{"formula": "Ag3Cu9Ti4", "sg": "Pm-3m", "xc": "MACE-MPA-0 (machine-learned potential)", "enthalpy of formation [eV atom⁻¹]": -0.02}
{"formula": "InAlB4N6", "sg": "P3m1", "xc": "MACE-MPA-0 (machine-learned potential)", "enthalpy of formation [eV atom⁻¹]": -0.56}
{"formula": "C3Mg2", "sg": "Pnnm", "xc": "r2SCAN", "enthalpy of formation [eV atom⁻¹]": -0.01, "lab value": "formation enthalpy = 79.5 kJ/mol (298 K)"}
{"formula": "Pd5Te", "sg": "Cmmm", "xc": "TM", "remark": "doubtful: it includes the strain energy of another functional's geometry", "enthalpy of formation [eV atom⁻¹]": -0.22}
{"formula": "Ba3Bi3In2Sb", "sg": "Cm", "xc": "r2SCAN", "enthalpy of formation [eV atom⁻¹]": -0.84}
{"formula": "Mg13Mn", "sg": "C2/m", "xc": "PBEsol", "remark": "not the ground state", "enthalpy of formation [eV atom⁻¹]": 0.07}
{"formula": "Br2I4Rb2Tc", "sg": "C2/m", "xc": "r2SCAN+D3(BJ)", "enthalpy of formation [eV atom⁻¹]": -1.13}
{"formula": "Ga5AlAs4Sb2", "sg": "Pmm2", "xc": "PBEsol+D3(BJ)", "remark": "doubtful: it includes the strain energy of another functional's geometry", "enthalpy of formation [eV atom⁻¹]": -0.17}